Simulation summary

According to DFT-r2SCAN, MgAu14Ga (P4/mmm) has a free-carrier plasma energy without interband screening of 6.90 eV, a minimum principal-axis bare plasma energy ħω_p,min of 6.82 eV, a localized surface plasmon resonance quality factor −ε1/ε2 at 633 nm of 2.0, a solar absorptivity of the opaque material of 23 %, a daylight transmittance of a 10 nm film of 48 % and a hyperbolic spectral bandwidth Δ(ħω) of 0.00 eV. According to DFT-r2SCAN, B3 Os2 (P63/mmc, #194) has a free-carrier plasma energy without interband screening of 4.92 eV, a minimum principal-axis bare plasma energy ħω_p,min of 3.71 eV, a solar absorptivity of the opaque material of 52 %, a daylight transmittance of a 10 nm film of 37 %, a hyperbolic spectral bandwidth Δ(ħω) of 0.00 eV and an average interband dielectric loss factor ε″ over the 800–2500 nm band of 16. At the DFT-r2SCAN level, Ag1 Ga3 Ti2 (Imm2, #44) shows a free-carrier plasma energy without interband screening of 2.26 eV, a minimum principal-axis bare plasma energy ħω_p,min of 1.71 eV, a lowest-energy plasmon of 15.11 eV, a solar absorptivity of the opaque material of 48 %, a daylight transmittance of a 10 nm film of 27 % and a hyperbolic spectral bandwidth Δ(ħω) of 0.00 eV. According to DFT-r2SCAN, Au1 Zn3 (Pmmn, #59) has a free-carrier plasma energy without interband screening of 8.08 eV, a minimum principal-axis bare plasma energy ħω_p,min of 7.58 eV, a lowest-energy plasmon of 12.29 eV, a localized surface plasmon resonance quality factor −ε1/ε2 at 633 nm of 0.27, a solar absorptivity of the opaque material of 25 % and a daylight transmittance of a 10 nm film of 15 %. At the DFT-r2SCAN level, Ag1 Au4 Ba2 Ga3 (P-4m2, #115) shows a free-carrier plasma energy without interband screening of 4.31 eV, a minimum principal-axis bare plasma energy ħω_p,min of 3.57 eV, a lowest-energy plasmon of 9.42 eV, a localized surface plasmon resonance quality factor −ε1/ε2 at 633 nm of 0.51, a solar absorptivity of the opaque material of 34 % and a daylight transmittance of a 10 nm film of 28 %. At the DFT-r2SCAN level, Ca1 Pt4 Tl1 (F-43m, #216) shows a free-carrier plasma energy without interband screening of 3.87 eV, a lowest-energy plasmon of 10.01 eV, a solar absorptivity of the opaque material of 41 %, a daylight transmittance of a 10 nm film of 17 % and an average interband dielectric loss factor ε″ over the 800–2500 nm band of 39. At the r²SCAN+rVV10 level, Bi3 Sn4 (R-3m, #166) shows a free-carrier plasma energy without interband screening of 7.10 eV, a minimum principal-axis bare plasma energy ħω_p,min of 6.04 eV, a lowest-energy plasmon of 5.00 eV, a localized surface plasmon resonance quality factor −ε1/ε2 at 633 nm of 4.0, a solar absorptivity of the opaque material of 8 % and a daylight transmittance of a 10 nm film of 19 %. According to DFT-r2SCAN, Ag4 In1 (I4/m, #87) has a free-carrier plasma energy without interband screening of 8.38 eV, a localized surface plasmon resonance quality factor −ε1/ε2 at 633 nm of 2.0, a solar absorptivity of the opaque material of 17 %, a daylight transmittance of a 10 nm film of 37 %, a hyperbolic spectral bandwidth Δ(ħω) of 0.00 eV and an average interband dielectric loss factor ε″ over the 800–2500 nm band of 23. At the DFT-r2SCAN level, Ni2GeP (Pbcm) shows a free-carrier plasma energy without interband screening of 5.48 eV, a minimum principal-axis bare plasma energy ħω_p,min of 5.09 eV, a localized surface plasmon resonance quality factor −ε1/ε2 at 633 nm of 0.43, a solar absorptivity of the opaque material of 36 %, a daylight transmittance of a 10 nm film of 30 % and an average interband dielectric loss factor ε″ over the 800–2500 nm band of 29. According to DFT-r2SCAN, Ba3 Ga2 Zn2 (C2/m, #12) has a free-carrier plasma energy without interband screening of 2.21 eV, a minimum principal-axis bare plasma energy ħω_p,min of 1.81 eV, a lowest-energy plasmon of 9.34 eV, a localized surface plasmon resonance quality factor −ε1/ε2 at 633 nm of 0.38, a solar absorptivity of the opaque material of 46 % and a daylight transmittance of a 10 nm film of 42 %. According to DFT-r2SCAN, Hf3 N6 Sc2 Zr1 (C2/m, #12) has a free-carrier plasma energy without interband screening of 6.70 eV, a minimum principal-axis bare plasma energy ħω_p,min of 6.18 eV, a lowest-energy plasmon of 2.78 eV, a width of the transparency window above the plasmon of 0.22 eV, a localized surface plasmon resonance quality factor −ε1/ε2 at 633 nm of 7.2 and a solar absorptivity of the opaque material of 18 %. At the DFT-r2SCAN level, Ta2NbMn (P4/mmm) shows a free-carrier plasma energy without interband screening of 6.42 eV, a minimum principal-axis bare plasma energy ħω_p,min of 5.18 eV, a lowest-energy plasmon of 21.98 eV, a solar absorptivity of the opaque material of 37 %, a daylight transmittance of a 10 nm film of 18 % and a hyperbolic spectral bandwidth Δ(ħω) of 0.00 eV.